Relaxed structures from a DFT study of these cases:
- Rh in place of one Si atom in the top plane of the Ni/Si-terminated NiSi(111) surface; axes b < a < c
- Rh in place of one Si atom 0.3 Å below the Ni/Si-terminated NiSi(111) surface; axes b < a < c
- Rh in place of one Si atom 2.5 Å below the Ni/Si-terminated NiSi(111) surface; axes b < a < c
- Rh in place of one Si atom 4.9 Å below the Ni/Si-terminated NiSi(111) surface; axes b < a < c

They can include metastable forms, forms that only their symmetry keeps from distorting, and reference structures, such as a clean host or a free molecule. Many lattices were held, and may come from another functional. Learned potentials proposed many of the starting structures, and made any amorphous part.

A slab (36 Ni, 1 Rh and 39 Si atoms), relaxed in rev-vdW-DF2 with the first 26 atoms held:
76
Lattice="10.154 0 0 -0.47 7.5943 0 0 0 24.3" pbc="T T F"
Si 8.977 0.833 5.5
Si 3.665 4.63 5.5
Ni 1.128 0.699 5.714
Ni 5.97 4.496 5.714
Si 5.958 2.223 5.849
Si 0.646 6.02 5.849
Si 3.379 1.497 5.925
Si 8.221 5.294 5.925
Ni 8.209 3.022 6.06
Ni 2.897 6.819 6.06
Si 0.36 2.887 6.274
Si 5.202 6.684 6.274
Ni 7.278 0.711 7.01
Ni 1.966 4.508 7.01
Ni 4.285 3.147 7.279
Ni 9.127 6.944 7.279
Si 1.049 0.97 8.015
Si 5.891 4.768 8.015
Ni 3.354 0.836 8.229
Ni 8.196 4.633 8.229
Si 5.605 1.635 8.44
Si 8.184 2.361 8.365
Si 0.293 5.432 8.44
Si 2.872 6.158 8.365
Ni 0.281 3.159 8.575
Ni 5.123 6.956 8.575
Si 2.586 3.024 8.779
Si 7.427 6.818 8.772
Ni 9.504 0.857 9.554
Ni 4.193 4.658 9.556
Ni 6.496 3.297 9.8
Ni 1.184 7.091 9.792
Si 3.242 1.129 10.534
Si 8.089 4.932 10.524
Ni 5.56 1.007 10.742
Ni 0.254 4.799 10.759
Si 0.222 2.531 10.884
Si 5.059 6.332 10.9
Si 7.809 1.778 10.952
Si 2.5 5.583 10.964
Ni 2.478 3.302 11.098
Ni 7.32 7.1 11.083
Si 4.789 3.179 11.317
Si 9.636 6.97 11.31
Ni 1.53 1.015 12.034
Ni 6.37 4.812 12.028
Ni 8.684 3.459 12.279
Ni 3.378 7.255 12.308
Si 5.436 1.294 13.063
Si 0.12 5.086 13.086
Ni 2.417 4.924 13.237
Ni 7.759 1.172 13.252
Si 2.42 2.657 13.435
Si 7.242 6.483 13.391
Si 10.007 1.958 13.465
Si 4.648 5.726 13.497
Ni 4.666 3.462 13.611
Ni 9.501 7.267 13.58
Si 6.981 3.332 13.79
Si 1.678 7.133 13.82
Ni 3.719 1.163 14.585
Ni 8.553 4.985 14.562
Ni 5.579 7.375 14.712
Ni 0.747 3.629 14.856
Si 2.297 5.285 15.629
Si 7.597 1.365 15.657
Ni 9.912 1.377 15.699
Ni 4.62 5.146 15.719
Si 2.036 2.056 15.969
Si 4.424 2.94 16.012
Ni 6.727 3.611 15.998
Si 6.818 5.924 16.032
Si 9.264 6.738 15.956
Ni 1.296 7.366 15.981
Si 9.005 3.398 16.214
Rh 5.61 1.154 16.748

A slab (36 Ni, 1 Rh and 39 Si atoms), relaxed in rev-vdW-DF2 with the first 26 atoms held:
76
Lattice="10.154 0 0 -0.47 7.5943 0 0 0 24.3" pbc="T T F"
Si 8.977 0.833 5.5
Si 3.665 4.63 5.5
Ni 1.128 0.699 5.714
Ni 5.97 4.496 5.714
Si 5.958 2.223 5.849
Si 0.646 6.02 5.849
Si 3.379 1.497 5.925
Si 8.221 5.294 5.925
Ni 8.209 3.022 6.06
Ni 2.897 6.819 6.06
Si 0.36 2.887 6.274
Si 5.202 6.684 6.274
Ni 7.278 0.711 7.01
Ni 1.966 4.508 7.01
Ni 4.285 3.147 7.279
Ni 9.127 6.944 7.279
Si 1.049 0.97 8.015
Si 5.891 4.768 8.015
Ni 3.354 0.836 8.229
Ni 8.196 4.633 8.229
Si 5.605 1.635 8.44
Si 8.184 2.361 8.365
Si 0.293 5.432 8.44
Si 2.872 6.158 8.365
Ni 0.281 3.159 8.575
Ni 5.123 6.956 8.575
Si 2.582 3.016 8.772
Si 7.427 6.819 8.776
Ni 4.181 4.649 9.536
Ni 9.509 0.858 9.561
Ni 6.492 3.304 9.792
Ni 1.18 7.089 9.812
Si 3.241 1.129 10.531
Si 8.065 4.932 10.545
Ni 5.567 0.993 10.703
Ni 0.231 4.802 10.746
Si 7.826 1.796 10.932
Si 0.232 2.528 10.903
Si 5.052 6.305 10.894
Si 2.488 5.56 10.978
Ni 2.467 3.295 11.088
Ni 7.293 7.102 11.089
Si 4.779 3.19 11.285
Si 9.62 6.984 11.33
Ni 1.55 1.032 12.07
Ni 6.362 4.828 12.077
Ni 8.715 3.459 12.313
Ni 3.406 7.231 12.255
Si 5.45 1.302 12.958
Si 0.112 5.113 13.094
Ni 7.736 1.16 13.189
Ni 2.457 4.96 13.267
Si 9.987 1.915 13.518
Si 2.322 2.733 13.495
Ni 4.647 3.437 13.548
Si 7.183 6.495 13.453
Ni 9.443 7.257 13.604
Si 4.649 5.721 13.685
Si 1.661 7.087 13.743
Si 6.99 3.365 13.798
Ni 3.671 1.207 14.341
Ni 8.531 5.022 14.615
Ni 0.591 3.652 14.802
Ni 5.531 7.586 14.824
Si 7.656 1.396 15.534
Ni 0.568 6.202 15.626
Rh 3.218 6.583 15.569
Ni 9.975 1.226 15.781
Si 5.09 2.175 15.772
Ni 4.581 4.37 15.929
Si 2.321 4.52 15.942
Si 2.051 0.726 15.981
Ni 6.917 3.543 16.027
Si 6.388 5.793 16.05
Si 8.589 6.792 16.145
Si 9.126 3.346 16.351

A slab (36 Ni, 1 Rh and 39 Si atoms), relaxed in rev-vdW-DF2 with the first 26 atoms held:
76
Lattice="10.154 0 0 -0.47 7.5943 0 0 0 24.3" pbc="T T F"
Si 8.977 0.833 5.5
Si 3.665 4.63 5.5
Ni 1.128 0.699 5.714
Ni 5.97 4.496 5.714
Si 5.958 2.223 5.849
Si 0.646 6.02 5.849
Si 3.379 1.497 5.925
Si 8.221 5.294 5.925
Ni 8.209 3.022 6.06
Ni 2.897 6.819 6.06
Si 0.36 2.887 6.274
Si 5.202 6.684 6.274
Ni 7.278 0.711 7.01
Ni 1.966 4.508 7.01
Ni 4.285 3.147 7.279
Ni 9.127 6.944 7.279
Si 1.049 0.97 8.015
Si 5.891 4.768 8.015
Ni 3.354 0.836 8.229
Ni 8.196 4.633 8.229
Si 5.605 1.635 8.44
Si 8.184 2.361 8.365
Si 0.293 5.432 8.44
Si 2.872 6.158 8.365
Ni 0.281 3.159 8.575
Ni 5.123 6.956 8.575
Si 2.582 3.025 8.775
Si 7.428 6.818 8.777
Ni 4.188 4.65 9.546
Ni 9.503 0.86 9.551
Ni 6.502 3.292 9.812
Ni 1.184 7.093 9.798
Si 3.231 1.145 10.523
Si 8.084 4.925 10.536
Ni 5.554 1.004 10.732
Ni 0.249 4.793 10.746
Si 0.206 2.531 10.902
Si 5.056 6.324 10.885
Si 7.808 1.772 10.977
Si 2.494 5.573 10.955
Ni 2.466 3.308 11.099
Ni 7.305 7.102 11.096
Si 4.787 3.178 11.303
Si 9.624 6.973 11.285
Ni 1.526 1.04 12.045
Ni 6.38 4.82 12.065
Ni 8.691 3.44 12.302
Ni 3.359 7.261 12.263
Si 5.436 1.278 13.059
Si 0.101 5.093 13.066
Ni 7.744 1.173 13.266
Ni 2.427 4.958 13.257
Si 2.333 2.706 13.433
Si 7.183 6.522 13.436
Si 4.669 5.753 13.457
Ni 9.532 7.252 13.511
Si 9.97 1.915 13.589
Ni 4.62 3.471 13.565
Si 6.933 3.295 13.789
Si 1.64 7.118 13.77
Ni 8.455 4.922 14.433
Ni 3.678 1.189 14.464
Ni 0.674 3.687 14.83
Ni 5.42 7.412 14.884
Rh 8.087 7.277 15.573
Ni 4.432 5.145 15.667
Si 2.092 5.221 15.667
Si 7.305 1.53 15.835
Ni 9.965 1.642 15.923
Si 4.317 2.911 15.918
Ni 1.203 7.42 15.916
Si 2.015 2.09 16.042
Ni 6.492 3.578 15.998
Si 8.852 3.549 16.179
Si 6.581 5.759 16.182
Si 3.474 7.19 16.167

A slab (36 Ni, 1 Rh and 39 Si atoms), relaxed in rev-vdW-DF2 with the first 26 atoms held:
76
Lattice="10.154 0 0 -0.47 7.5943 0 0 0 24.3" pbc="T T F"
Si 8.977 0.833 5.5
Si 3.665 4.63 5.5
Ni 1.128 0.699 5.714
Ni 5.97 4.496 5.714
Si 5.958 2.223 5.849
Si 0.646 6.02 5.849
Si 3.379 1.497 5.925
Si 8.221 5.294 5.925
Ni 8.209 3.022 6.06
Ni 2.897 6.819 6.06
Si 0.36 2.887 6.274
Si 5.202 6.684 6.274
Ni 7.278 0.711 7.01
Ni 1.966 4.508 7.01
Ni 4.285 3.147 7.279
Ni 9.127 6.944 7.279
Si 1.049 0.97 8.015
Si 5.891 4.768 8.015
Ni 3.354 0.836 8.229
Ni 8.196 4.633 8.229
Si 5.605 1.635 8.44
Si 8.184 2.361 8.365
Si 0.293 5.432 8.44
Si 2.872 6.158 8.365
Ni 0.281 3.159 8.575
Ni 5.123 6.956 8.575
Si 2.585 3.026 8.779
Si 7.424 6.809 8.754
Ni 9.503 0.851 9.547
Ni 4.19 4.655 9.559
Ni 6.497 3.295 9.8
Ni 1.177 7.098 9.81
Si 3.222 1.142 10.537
Si 8.094 4.92 10.529
Ni 5.546 0.999 10.724
Ni 0.257 4.803 10.755
Si 7.806 1.765 10.934
Si 0.22 2.523 10.895
Si 5.047 6.325 10.899
Si 2.502 5.588 10.959
Ni 7.292 7.091 11.046
Ni 2.467 3.315 11.104
Si 4.784 3.166 11.307
Si 9.619 6.992 11.321
Ni 6.372 4.792 12.036
Ni 1.537 1.052 12.099
Ni 8.689 3.411 12.275
Ni 3.366 7.267 12.296
Si 5.477 1.274 13.037
Si 0.12 5.102 13.066
Ni 7.789 1.126 13.228
Ni 2.417 4.984 13.26
Si 7.272 6.445 13.334
Si 2.413 2.724 13.456
Si 4.673 5.764 13.499
Si 10.016 1.973 13.578
Ni 4.674 3.486 13.587
Ni 9.497 7.275 13.586
Si 6.955 3.216 13.801
Si 1.655 7.163 13.855
Ni 8.492 4.814 14.377
Ni 3.791 1.219 14.514
Ni 5.674 7.441 14.821
Ni 0.754 3.717 14.908
Si 8.327 0.565 15.48
Ni 4.688 5.227 15.728
Si 2.291 5.289 15.67
Ni 0.121 1.497 15.93
Si 4.572 2.953 15.992
Ni 6.715 3.692 15.985
Si 7.029 5.885 15.993
Si 2.269 2.237 16.09
Si 8.922 3.295 16.104
Rh 9.372 6.446 16.081
Ni 1.579 7.509 16.054
Si 3.816 7.267 16.204

A slab (36 Ni, 1 Rh and 39 Si atoms), relaxed in rev-vdW-DF2 with the first 26 atoms held:
76
Lattice="10.154 0 0 -0.47 7.5943 0 0 0 24.3" pbc="T T F"
Si 8.977 0.833 5.5
Si 3.665 4.63 5.5
Ni 1.128 0.699 5.714
Ni 5.97 4.496 5.714
Si 5.958 2.223 5.849
Si 0.646 6.02 5.849
Si 3.379 1.497 5.925
Si 8.221 5.294 5.925
Ni 8.209 3.022 6.06
Ni 2.897 6.819 6.06
Si 0.36 2.887 6.274
Si 5.202 6.684 6.274
Ni 7.278 0.711 7.01
Ni 1.966 4.508 7.01
Ni 4.285 3.147 7.279
Ni 9.127 6.944 7.279
Si 1.049 0.97 8.015
Si 5.891 4.768 8.015
Ni 3.354 0.836 8.229
Ni 8.196 4.633 8.229
Si 5.605 1.635 8.44
Si 8.184 2.361 8.365
Si 0.293 5.432 8.44
Si 2.872 6.158 8.365
Ni 0.281 3.159 8.575
Ni 5.123 6.956 8.575
Si 2.583 3.023 8.78
Si 7.432 6.82 8.778
Ni 4.184 4.654 9.539
Ni 9.507 0.856 9.562
Ni 6.508 3.295 9.79
Ni 1.175 7.087 9.816
Si 3.223 1.134 10.528
Si 8.101 4.929 10.528
Ni 5.543 1 10.696
Ni 0.256 4.804 10.797
Si 0.228 2.531 10.894
Si 5.066 6.328 10.868
Si 7.803 1.766 10.958
Si 2.503 5.579 10.966
Ni 2.475 3.307 11.106
Ni 7.318 7.089 11.091
Si 4.791 3.182 11.279
Si 9.628 6.971 11.344
Ni 6.395 4.817 12.033
Ni 1.536 1.026 12.068
Ni 8.693 3.456 12.287
Ni 3.351 7.266 12.295
Si 5.452 1.326 12.984
Ni 7.774 1.173 13.203
Si 0.068 5.097 13.18
Ni 2.405 4.954 13.258
Si 4.642 5.688 13.356
Si 9.999 1.933 13.475
Si 2.363 2.693 13.464
Si 7.273 6.483 13.475
Ni 4.64 3.458 13.552
Ni 9.49 7.26 13.606
Si 6.943 3.292 13.754
Si 1.632 7.135 13.875
Ni 3.741 1.198 14.492
Ni 5.389 7.371 14.592
Ni 8.462 4.831 14.655
Ni 0.723 3.628 14.865
Rh 8.211 0.209 15.634
Ni 0.216 1.28 15.649
Ni 4.521 5.179 15.61
Si 2.189 5.218 15.661
Si 8.74 2.77 15.851
Si 4.402 2.982 15.922
Ni 6.6 3.567 15.979
Si 6.681 5.819 15.986
Si 2.193 2.166 16.138
Ni 1.639 7.428 16.081
Si 6.256 1.267 16.385
Si 3.875 7.289 16.359

A slab (36 Ni, 1 Rh and 39 Si atoms), relaxed in rev-vdW-DF2 with the first 26 atoms held:
76
Lattice="10.154 0 0 -0.47 7.5943 0 0 0 24.3" pbc="T T F"
Si 8.977 0.833 5.5
Si 3.665 4.63 5.5
Ni 1.128 0.699 5.714
Ni 5.97 4.496 5.714
Si 5.958 2.223 5.849
Si 0.646 6.02 5.849
Si 3.379 1.497 5.925
Si 8.221 5.294 5.925
Ni 8.209 3.022 6.06
Ni 2.897 6.819 6.06
Si 0.36 2.887 6.274
Si 5.202 6.684 6.274
Ni 7.278 0.711 7.01
Ni 1.966 4.508 7.01
Ni 4.285 3.147 7.279
Ni 9.127 6.944 7.279
Si 1.049 0.97 8.015
Si 5.891 4.768 8.015
Ni 3.354 0.836 8.229
Ni 8.196 4.633 8.229
Si 5.605 1.635 8.44
Si 8.184 2.361 8.365
Si 0.293 5.432 8.44
Si 2.872 6.158 8.365
Ni 0.281 3.159 8.575
Ni 5.123 6.956 8.575
Si 2.585 3.032 8.77
Si 7.433 6.824 8.791
Ni 9.509 0.86 9.572
Ni 4.192 4.672 9.551
Ni 6.503 3.298 9.791
Ni 1.187 7.072 9.79
Si 3.253 1.136 10.502
Si 8.085 4.919 10.541
Ni 5.569 1.017 10.736
Ni 0.259 4.813 10.784
Si 0.214 2.559 10.875
Si 5.035 6.353 10.895
Si 7.82 1.798 10.988
Si 2.487 5.588 11.031
Ni 2.484 3.308 11.07
Ni 7.31 7.107 11.121
Si 4.784 3.181 11.264
Si 9.628 6.944 11.329
Ni 1.495 0.993 11.902
Ni 6.336 4.82 12.024
Ni 8.733 3.47 12.319
Ni 3.348 7.294 12.293
Si 5.45 1.304 13.041
Si 0.174 5.213 13.19
Ni 7.708 1.167 13.278
Ni 2.405 4.78 13.26
Si 10.021 1.816 13.376
Si 2.4 2.51 13.366
Si 7.057 6.472 13.44
Ni 4.643 3.492 13.509
Si 4.544 5.745 13.484
Ni 9.2 7.19 13.575
Si 6.939 3.324 13.772
Rh 1.566 7.201 14.089
Ni 8.459 4.94 14.5
Ni 3.876 1.37 14.611
Ni 0.669 3.463 14.786
Ni 5.431 7.402 14.86
Ni 9.75 1.256 15.591
Si 1.984 5.185 15.582
Si 7.362 1.401 15.661
Si 1.879 1.563 15.746
Ni 4.454 5.188 15.739
Si 4.61 2.978 15.891
Ni 6.727 3.671 15.996
Si 6.745 5.928 16.019
Si 9.104 6.642 15.975
Si 3.28 7.181 15.961
Si 8.959 3.32 16.117
Ni 1.033 7.092 16.639

A slab (36 Ni, 1 Rh and 39 Si atoms), relaxed in rev-vdW-DF2 with the first 26 atoms held:
76
Lattice="10.154 0 0 -0.47 7.5943 0 0 0 24.3" pbc="T T F"
Si 8.977 0.833 5.5
Si 3.665 4.63 5.5
Ni 1.128 0.699 5.714
Ni 5.97 4.496 5.714
Si 5.958 2.223 5.849
Si 0.646 6.02 5.849
Si 3.379 1.497 5.925
Si 8.221 5.294 5.925
Ni 8.209 3.022 6.06
Ni 2.897 6.819 6.06
Si 0.36 2.887 6.274
Si 5.202 6.684 6.274
Ni 7.278 0.711 7.01
Ni 1.966 4.508 7.01
Ni 4.285 3.147 7.279
Ni 9.127 6.944 7.279
Si 1.049 0.97 8.015
Si 5.891 4.768 8.015
Ni 3.354 0.836 8.229
Ni 8.196 4.633 8.229
Si 5.605 1.635 8.44
Si 8.184 2.361 8.365
Si 0.293 5.432 8.44
Si 2.872 6.158 8.365
Ni 0.281 3.159 8.575
Ni 5.123 6.956 8.575
Si 7.423 6.798 8.739
Si 2.569 3.014 8.759
Ni 9.468 0.835 9.468
Ni 4.157 4.623 9.524
Ni 6.519 3.301 9.806
Ni 1.126 7.088 9.807
Si 3.216 1.126 10.506
Si 8.133 5.051 10.589
Ni 5.484 0.998 10.719
Ni 0.232 4.699 10.74
Si 7.816 1.703 10.888
Si 0.224 2.391 10.887
Si 2.407 5.563 10.926
Si 4.903 6.272 10.89
Ni 6.977 7.056 10.955
Ni 2.448 3.295 11.058
Si 4.758 3.144 11.288
Rh 9.345 7.019 11.682
Ni 6.322 4.756 12.007
Ni 1.633 1.034 12.072
Ni 8.704 3.379 12.254
Ni 3.33 7.211 12.286
Si 5.444 1.224 13.045
Si 0.012 5.152 13.027
Ni 7.781 1.029 13.126
Ni 2.353 4.929 13.214
Si 7.356 6.369 13.295
Si 2.397 2.687 13.399
Si 10.008 1.771 13.484
Si 4.656 5.688 13.455
Ni 4.677 3.41 13.591
Si 7.001 3.241 13.721
Si 1.581 7.095 13.764
Ni 9.463 7.179 14.166
Ni 3.697 1.137 14.509
Ni 8.532 4.876 14.616
Ni 0.661 3.561 14.777
Ni 5.549 7.348 14.814
Si 7.576 1.289 15.557
Si 2.205 5.096 15.614
Ni 4.6 5.128 15.692
Ni 9.926 1.371 15.887
Ni 6.642 3.515 15.903
Si 2.027 2.063 15.985
Si 4.403 2.898 15.95
Si 6.879 5.839 15.971
Ni 1.303 7.326 15.974
Si 8.914 3.323 16.248
Si 3.591 7.11 16.166
Si 9.195 6.698 16.36
